First-principles data

At the HSE06 hybrid DFT level, lead substituting for indium in trigonal YSc<sub>3</sub>In<sub>2</sub>N<sub>6</sub> (space group P-3m1) (on 1 of 8 sublattice sites) (remark: doubtful: it includes the strain energy of another functional's geometry) shows a substitutional energy of 3.12 eV.
According to GGA-PBEsol, zinc substituting for silicon in tetragonal Y<sub>2</sub>Pd<sub>5</sub>Si<sub>2</sub> (space group P4/mmm) (on 1 of 8 sublattice sites) has a substitutional energy of 1.29 eV.
According to HSE06 hybrid DFT, C substituting for Ge (site 3 of 5) in SnGe5Si8 (space group Imm2) (1 in 10) (remark: doubtful: it includes the strain energy of another functional's geometry) has a substitutional energy of 1.93 eV.
According to PET-OMat-S (machine-learned potential), Ni substituting for Co (site 1 of 3) in UCo3 (space group C2/m) (1 in 27) has a substitutional energy of -0.01 eV.
At the r2SCAN meta-GGA level, scandium substituting for tantalum (site 1 of 2) in trigonal Hf<sub>3</sub>Ta<sub>2</sub>NbC<sub>6</sub> (space group P3m1) (on 1 of 6 sublattice sites) shows a substitutional energy of -0.65 eV.
According to GGA-PBEsol, zinc substituting for indium in CuAu-ordered CuInS<sub>2</sub> (space group P-4m2) (on 1 of 8 sublattice sites) has a substitutional energy of -0.15 eV.
According to HSE06 hybrid DFT, Ta substituting for V in VWSn (space group I4/mmm) (1 in 10) has a substitutional energy of 0.36 eV.
According to r2SCAN meta-GGA, osmium substituting for iron in orthorhombic MnFeGe (space group Pmmn) (on 1 of 8 sublattice sites) has a substitutional energy of 0.47 eV.
At the SCAN+rVV10 level, C at the N position (C_N) in CaSnN2 (calcium tin nitride) (space group No. 122) (1 in 16) (remark: doubtful: it includes the strain energy of another functional's geometry) shows a substitutional energy of 3.37 eV.
At the GGA-PBEsol level, hafnium substituting for lanthanum in rhombohedral BaLa<sub>2</sub>RuO<sub>6</sub> (space group R-3) (on 1 of 8 sublattice sites) (remark: doubtful) shows a substitutional energy of -0.07 eV.
At the GGA-PBEsol level, mercury substituting for zinc (site 3 of 6) in trigonal Mg<sub>2</sub>Zn<sub>6</sub>S<sub>5</sub>Se<sub>3</sub> (space group P3m1) (on 1 of 18 sublattice sites) shows a substitutional energy of 1.11 eV.
At the PET-OMat-S (machine-learned potential) level, arsenic substituting for selenium (site 4 of 4) in trigonal Ga<sub>3</sub>Se<sub>2</sub>S (space group P3m1) (on 1 of 12 sublattice sites) (remark: doubtful: it includes the strain energy of another functional's geometry) shows a substitutional energy of 1.56 eV.
At the PET-OMat-S (machine-learned potential) level, In substituting for Tl in PdTl2F6 (space group P-3m1) (1 in 6) shows a substitutional energy of 0.38 eV.
At the r2SCAN meta-GGA level, a substitutional lithium impurity in bcc Mo (on 1 of 32 sublattice sites) (remark: doubtful) shows a substitutional energy of 1.18 eV.
At the OFR2 level, silicon substituting for antimony (site 3 of 4) in rhombohedral GaAl<sub>4</sub>AsSb<sub>4</sub> (space group R3m) (on 1 of 28 sublattice sites) (remark: doubtful: it includes the strain energy of another functional's geometry) shows a substitutional energy of 1.08 eV.
At the HSE06 hybrid DFT level, scandium substituting for aluminum in ZnAl<sub>2</sub>O<sub>4</sub> spinel (on 1 of 16 sublattice sites) (remark: doubtful: it includes the strain energy of another functional's geometry) shows a substitutional energy of -0.71 eV.